Calculated properties

formula, space group, case, theory, remark, result
Ga, Cmcm, "r2SCAN structure, axes a < c < b", PBEsol + Boltzmann transport with a constant mean free path, the same calculation in r2SCAN missed its lab check; the lattice has imaginary phonons at 295 K in one or more functionals; the mean Hall coefficient's sign depends on the scattering that is assumed, "ordinary Hall coefficient for B ∥ a and ω_cτ ≪ 1 at 295 K (R_H < 0 for electrons) -0.020 ×10⁻¹⁰ m³/C; ordinary R_H at 295 K (H ∥ b, low-field limit, negative if electron-like) 0.026 ×10⁻¹⁰ m³/C; low-field ordinary R_H (295 K, H ∥ c) -0.348 ×10⁻¹⁰ m³/C; ordinary Hall coefficient R_0 in the weak-field limit at 295 K, averaged over directions (negative for electron-like carriers) -0.114 ×10⁻¹⁰ m³/C"
homogeneous gas reaction in which TiF₄ and Si₂H₆ swap ligands to yield TiHF₃ and SiH₃SiH₂F, -, -, PW6B95-D3(BJ)//ωB97X-D3(BJ), not checked against measurements, singlet TS enthalpy relative to isolated reactants (T = 298 K) 100.9 kJ/mol
Pt₂Si, "I4/mmm, No. 139", paired Pt and Si vacancies, r2SCAN, this method missed its lab check on diffusion in compounds, "in-plane migration energy E_m (⊥ c) 1.02 eV; sum of defect formation energy and basal-plane migration barrier, stoichiometric crystal at 300 °C 3.34 eV; basal-plane migration barrier relative to the lowest metastable state on the path 0.78 eV"
gas-phase reaction Hf(N(CH3)2)3Cp + HOSiH2OSiH2OH → Hf(OSiH2OSiH2OH)(N(CH3)2)2Cp + HN(CH3)2, -, second reactant: a molecular model of a pair of neighbouring silanols; surface modeled: silica, transition-state theory with Eckart tunneling on r²SCAN-D4//ωB97X-D3(BJ), "not checked against measurements; a proton relay through the neighboring OH wasn't searched, and can be far lower; overstated, as the saddle lies below the reactants", common logarithm of the high-pressure limiting rate coefficient in cm³ molecule⁻¹ s⁻¹ at 100 °C -11.4; common logarithm of the high-pressure limiting rate coefficient in cm³ molecule⁻¹ s⁻¹ at 200 °C -12.9; common logarithm of the high-pressure limiting rate coefficient in cm³ molecule⁻¹ s⁻¹ at 300 °C -13.8; common logarithm of the high-pressure limiting rate coefficient in cm³ molecule⁻¹ s⁻¹ at 400 °C -14.5
"Mg-Si co-doped h-BN-like AlN (25% Mg, 25% Si of cation sites), constrained to be planar", -, "no applied stress, one SQS realization with cell contents Al₂₄Mg₁₂Si₁₂N₄₈", r2SCAN, not checked against measurements, ΔE relative to wurtzite 278.7 meV per formula unit
beta-N₄Si₃, -, "N on the Si site, charge 0, spin 1/2, about C1 symmetry, nucleus: Si with 4 N at 1.71 to 1.83 Å, 3.0 Å from the atom with the most spin", r²SCAN on HSE06 geometries, -, net unpaired spin inside the atomic Voronoi polyhedron 0.008 electrons
Si-terminated fluorite CoSi2(111) under a thin melt-quenched SiC layer, -, "44 at./nm² overlayer, 2-sample average, terminating plane 0.77 Å above the next (Co) plane as cut, in-plane cell area 147 Å²", LAK + Boltzmann transport, the same calculation in r2SCAN missed its lab check on pure metals; a learned potential made the layer, "surface diffuseness 1 − p (0 = fully specular) 0.822; resistivity size-effect coefficient per surface, Δρ × t, thick-film limit 15.66 μΩ cm nm"
amorphous In-Ga-O with In:Ga = 1:1, -, "In atom (bonded to 6 O at 2.10 to 2.28 Å), no defects, quench #1", LAK on r²SCAN geometries, "such values missed their lab check, which had only other elements; a learned potential made the glass", ¹¹⁵In NMR quadrupolar coupling parameter C_Q 103 MHz
"HfCl₄ on the Si(100)-(2×1):F surface, one F on every dimer atom", -, 0.85 intact molecules per nm², HSE06-D3//r²SCAN+rVV10, "not checked against measurements; at best metastable, as a reacted form is lower in r2SCAN+rVV10", adsorption energy (negative if bound) -0.69 eV
gaseous AlH(OMe)2, -, name: hydridodimethoxoaluminium, B2GP-PLYP-D3(BJ)//ωB97X-D3(BJ), not checked against measurements; the ion is at best metastable, adiabatic electron affinity EA_ad -0.06 eV; vertical detachment energy of the anion 0.95 eV
gas-phase reaction CH3CHCO → CH2CHCO + H, -, -, a collision-limit estimate on ωB97M-V//PBE0-D3(BJ) with Lindemann falloff, not checked against measurements, "log k upper limit (base 10, k in s⁻¹) at 300 °C and 100 Pa N₂ -17.4"
gas-phase dissociation W(NtBu)⁻ → W⁻ + NtBu, -, -, ωB97M-V//ωB97X-D3(BJ), not checked against measurements, energy of dissociation at 0 K 4.88 eV
hydrogen interstitial (H_i) in amorphous In-Zn oxide with In:Zn = 1:1, -, "E_F at CBM, ½H₂ as reference state, 162-atom structure no. 4", DD-PBE0, a learned potential made the glass; not checked against measurements; includes a lasting rearrangement of the glass, formation energy of a hydroxyl with two nearby trapped electrons at the most stable site in charge state -1 -0.39 eV
dissociation of adsorbed SiClI into adsorbed SiCl and adsorbed I on the Si-terminated (021) surface of C49-TiSi₂ (indexed with a < c < b), -, -, r²SCAN+rVV10//rev-vdW-DF2, not checked against measurements, "reaction energy E_rxn, non-interacting separate adsorbates -0.89 eV"
Mo, "Im3̄m, No. 229", "self-supporting film (orientation (110), thickness 0.45 nm), 2 ML, T = 300 K, I ∥ [11̄1̄]", PBEsol + non-self-consistent spin-orbit coupling on rescaled r²SCAN geometries, not checked against measurements, ballistic Landauer conductance per unit width at μ − E_F = -0.2 eV 9.97 G₀/nm; ballistic Landauer conductance per unit width at μ − E_F = -0.1 eV 10.4 G₀/nm; ballistic Landauer conductance per unit width at μ − E_F = +0.1 eV 10.7 G₀/nm; ballistic Landauer conductance per unit width at μ − E_F = +0.2 eV 11.0 G₀/nm
Cl₂ on alpha-cristobalite SiO₂(101) bearing 4.9 surface Si-CH₃ groups per nm², -, 0.61 intact molecules per nm², RPBE-D3//r²SCAN+rVV10, "not checked against measurements; at best metastable, as a reacted form is lower in r2SCAN+rVV10", adsorption energy (negative if bound) -0.23 eV
a-Si₂N₂O, -, "reaction Si-O + HBr → Si-Br + H-O of one molecule with one Si-O bond, at one 1.63 Å bond picked for a low transition state and for a low product, with the attacked Si bonded to 3 O and 1 N, and the leaving O to 2 Si at an angle of 120° to the bond, with the molecule beside it, before it reacts", r²SCAN+rVV10, a learned potential made the glass, r(Si_attacked–O_leaving) 1.63 angstrom; d(Si–Br) between the attacked atom and the Br from the molecule 3.24 angstrom; distance between the attacking molecule's bromine and the transferring hydrogen 1.43 angstrom; O···H distance (leaving atom to transferred atom) 2.71 angstrom
first intermediate in the aqueous cleavage of the Si-Si bond of SiH2(OH)-Si(GeH3)3 (a cluster model of SiGe) by F⁻, -, "3 further explicit waters, etchant at 1 mol/L, associative path; at this point: adduct", B3LYP-D4/C-PCM, -, Si(central)–Si(leaving) bond length 2.371 angstrom; d(Si–F) of the new bond 1.863 angstrom; angle θ between the newly formed bond and the bond to the leaving group (LG) 89 deg
amorphous In-Ga-Zn oxide (In:Ga:Zn = 10:1:1), -, "O atom (bonded to 3 In; 3.77 Å from the defect) at interstitial H (charge -1; as a hydroxyl; nearest metals In at 2.4 Å, In at 2.5 Å, In at 2.5 Å, In at 2.6 Å and In at 3.1 Å)", r2SCAN, "such values missed their lab check; a learned potential made the glass; it may ionize in a larger cell; metals trap two of the electrons, and in HSE06 such forms are almost never as stable as charge +1; includes a lasting rearrangement of the glass", ¹⁷O C_Q 3.97 MHz; EFG tensor asymmetry 0.58
wurtzite ZnO, P63mc, "interstitial Li, charge +1, atom: O with 1 Li at 1.92 Å and 4 Zn at 2.01 to 2.05 Å, 1.9 Å from the defect", HSE06 ΔSCF on r²SCAN geometries, such values missed their lab check, ΔE_B(O 1s) relative to the perfect crystal 0.62 eV
Cu₂O, "Pn3̄m, No. 224", Na replacing Cu, DD-RSH-CAM, -, sole stable charge state 0.00 e
amorphous In₂O₃, -, "In atom (bonded to 5 O; 3.80 Å from the defect) at interstitial H (charge +1; as a hydroxyl; nearest metals In at 2.7 Å, In at 2.7 Å, In at 2.8 Å, In at 3.1 Å and In at 3.3 Å)", HSE06 on r²SCAN geometries, "such values missed their lab check, which had only other elements; a learned potential made the glass; includes a lasting rearrangement of the glass", ¹¹⁵In NMR quadrupolar coupling parameter C_Q -121 MHz
"amorphous mixed oxide of indium, gallium and zinc in the atomic proportions 1:2:1", -, "Zn atom (bonded to 4 O; to 5 O without the defect; 3.16 Å from the defect) at an O vacancy holding one H (charge +1; as H on metal; the missing O was bonded to 1 In and 2 Ga; nearest metals Ga at 1.9 Å, In at 2.0 Å, Ga at 2.9 Å, In at 3.1 Å and Zn at 3.3 Å)", HSE06 on r²SCAN geometries, such values missed their lab check; a learned potential made the glass; includes a lasting rearrangement of the glass, ⁶⁷Zn quadrupolar coupling constant C_Q 35.5 MHz
gaseous SeO2Cl, -, name: chlorodioxoselenium, ωB97M-V without VV10//ωB97X-D3(BJ), -, permanent electric dipole moment 2.04 D